DFT results

crystal	space group	case	theory	remark	result
monoclinic Mg2Si3O8	C2/m, No. 12	(110) facet, 9.4 Å film	DFT-PBEsol	-	E_vac − E_VBM 7.2 eV
Mo4C3	R3m	(11-20) surface, 6.0 Å film	hybrid DFT (HSE06)	-	calculated band gap 0.0 eV
orthorhombic BaPtAuAs2	Cmme, No. 67	Sr_Ba, 1 in 6	DFT-PBEsol	-	substitutional energy 0.2 eV
Rb2LiRhH6	P-3m1	-	DFT (LDA)	-	frequency of the lowest Γ-point optical mode (negative values denote imaginary frequencies) 61.78 cm⁻¹
tetragonal Y2AgCu4Ga3	P-4m2, No. 115	V_Ga^{0} (5-fold site), 30-atom cell, from the pure elements	hybrid DFT (HSE06)	doubtful: it includes the strain energy of another functional's geometry	energy of formation 1.0 eV
BiSb2GaTe6	Cm	sheet, 3 layers	HSE03	-	E_vac − E_VBM 5.0 eV
4Hb-TaS2	-	Ca_Ta (site 1 of 2), 1 in 12	HSE06+D3(BJ)	-	substitutional energy 0.5 eV
FeGeOSe	Pca21	sheet, 2 layers	PBEsol+DMFT	not the ground state	largest long-lived d-shell local moment in the paramagnetic state 3.819 μB; max. instantaneous d moment 3.856 μB
monoclinic Tl5Cl3Br2	C2/m, No. 12	(010) facet, 8.8 Å film	vdW-DF2	-	conduction band minimum below the vacuum level 3.0 eV
monoclinic BaPtAuBi2	P2_1/m, No. 11	-	DFT (r2SCAN)	-	density of states N(E) averaged over approximately E_F ± 0.2 eV 0.361 states/eV per atom
tetragonal MgTaRh2	P4/mmm, No. 123	-	PBEsol+SOC	-	calculated band gap 0.0 eV
W2O3I2Br2	P1	-	PET-MAD-S 1.6 (machine-learned potential)	doubtful: it includes the strain energy of another functional's geometry	ΔE_mix vs. C2/m W2O3I4 and C2/m W2O3Br4 -0.122 meV atom⁻¹
rhombohedral Na3Pt10Si5	R32, No. 155	-	MN15-L	-	density of states N(E) averaged over approximately E_F ± 0.4 eV 0.325 states/eV per atom
rhombohedral Ba2LaRuO6	R-3, No. 148	N_O, 1 in 18	DFT-PBEsol	not the ground state	substitutional energy 3.6 eV
hexagonal Ni2Cu3Al3	P-62m, No. 189	In_Al, 1 in 9	DFT (r2SCAN)	-	density of states N(E) averaged over approximately E_F ± 0.4 eV 0.289 states/eV per atom
monoclinic Si2GeO6	C2, No. 5	-	DFT (LDA)	doubtful: it includes the strain energy of another functional's geometry	ΔE_mix vs. P3221 SiO2 and P3221 GeO2 10.86 meV atom⁻¹